First-principles data

HfTi4N [C2/c, #15] by r2SCAN meta-GGA -> C44 93.2 GPa, C55 81.0 GPa, C66 63.8 GPa, C15 -3.4 GPa, C25 11.3 GPa, C35 -16.8 GPa